1T-Lu2CCl2 (P-3m1): theory against experiment

Lattice constant c: expt.: 9.092 Å (1T) | calculated: rVV10 9.06 Å
Lattice constant a: expt.: 3.597 Å (1T) | calculated: rVV10 3.616 Å